barium strontium calcium telluride BaSrCa2Te4 (P4/nmm) by r2SCAN meta-GGA → density ρ 4.58 g/cm3, atomisation energy per atom 4.10 eV atom⁻¹